First-principles data

DFT-LDA gives B2 AuLu (Pm3̄m) a ρ of 15.18 g/cc and a N(E_F) of 0.46 per eV per atom.

vdW-DF-cx gives ReO₂F (Imma) a ρ of 6.98 g/cc and a N(E_F) of 0.39 per eV per atom.

r2SCAN meta-GGA predicts that Mg4Hg2In2Te (I4/mmm) has a ρ of 6.86 g/cc, a ΔE vs. competing phases of 169 meV per atom, a cohesive energy of the solid of 1.85 eV atom⁻¹ and a N(E_F) of 0.30 per eV per atom.

r2SCAN+rVV10 gives CrCa₃N₃ (P6₃/m) a ρ of 3.16 g/cc, a ΔE vs. competing phases of 34 meV per atom, a cohesive energy of the solid of 4.64 eV atom⁻¹ and a N(E_F) of 0.29 per eV per atom.

r2SCAN meta-GGA predicts that MnSmLiO₄ (I4mm) has a ρ of 5.83 g/cc and a ΔE vs. competing phases of 127 meV per atom.

r2SCAN+rVV10 gives Ge₄Si (I4₁/a) a ρ of 4.81 g/cc, a ΔE vs. competing phases of 5 meV per atom and a cohesive energy of the solid of 4.21 eV atom⁻¹.

r2SCAN meta-GGA gives Li6BeGeSi (P-6m2) a ρ of 2.07 g/cc, a ΔE vs. competing phases of 42 meV per atom, a cohesive energy of the solid of 2.67 eV atom⁻¹ and a N(E_F) of 0.14 per eV per atom.

r2SCAN meta-GGA gives IrRhBaAs₂ (I4̄m2) a ρ of 9.02 g/cc, a ΔE vs. competing phases of -8 meV per atom, a cohesive energy of the solid of 4.92 eV atom⁻¹ and a N(E_F) of 0.53 per eV per atom.

r2SCAN meta-GGA predicts that IrCaK₃H₆ (P312) has a ρ of 1.89 g/cc, a ΔE vs. competing phases of 102 meV per atom, a cohesive energy of the solid of 2.74 eV atom⁻¹ and a N(E_F) of 0.20 per eV per atom.

r2SCAN meta-GGA predicts that Cu3Al5 (F-43m) has a ρ of 4.33 g/cc, a cohesive energy of the solid of 3.88 eV atom⁻¹ and a N(E_F) of 0.273 per eV per atom.

r2SCAN meta-GGA gives AlMgCa (Imma) a ρ of 2.08 g/cc, a ΔE vs. competing phases of 35 meV per atom, a cohesive energy of the solid of 2.67 eV atom⁻¹ and a N(E_F) of 0.55 per eV per atom.

r2SCAN meta-GGA predicts that NiHg4 (Im-3m) has a ρ of 12.75 g/cc, a cohesive energy of the solid of 1.31 eV atom⁻¹ and a N(E_F) of 0.25 per eV per atom.

r2SCAN+D4 gives TiGeTe₆ (C2/m) a ρ of 6.10 g/cc and a ΔE vs. competing phases of -13 meV per atom. As measured, TiGeTe6 (monoclinic) has a density of 6.39 g/cm³ (single crystal, 113 K, X-ray density).

r2SCAN meta-GGA predicts that SrZrPt (F-43m) has a ρ of 7.70 g/cc, a ΔE vs. competing phases of 586 meV per atom, a cohesive energy of the solid of 4.61 eV atom⁻¹ and a N(E_F) of 1.03 per eV per atom.

r2SCAN meta-GGA predicts that K2AgPS4 (I-4) has a ρ of 2.78 g/cc.

r2SCAN+rVV10 gives Na2PtBr6 (P21/c) a ρ of 5.00 g/cc, a ΔE vs. competing phases of -34 meV per atom and a cohesive energy of the solid of 2.93 eV atom⁻¹.